DFT results

LDA+U predicts that Ba2 Cu2 O2 S2 Zn1 in I4/mmm, no. 139 has a volume of 15.9 Å³ per atom.

GGA-PBEsol predicts that Co1 Pd2 Si4 Ti2 in P-3m1, no. 164 has a density of states within about 0.2 eV of the Fermi level of 0.593 states/eV per atom, a shear modulus (Hill average) of 20.08 GPa, a Young's modulus (Hill average) of 57.81 GPa, an elastic constant C11 of 235.4 GPa, an elastic constant C12 of 127.3 GPa and an elastic constant C13 of 119.2 GPa.